Computed values

DFT-PBE predicts that MnCo2ZnF8 (Pm) has an average distance from Co to its 6 nearest neighbors of 2.069 Å and an average distance from Mn to its 6 nearest neighbors of 2.141 Å. DFT-PBEsol predicts that Li$_3$In$_2$CoO$_6$ (C2/m) has an average distance from Co to its 6 nearest neighbors of 1.943 Å and an average distance from In to its 6 nearest neighbors of 2.187 Å.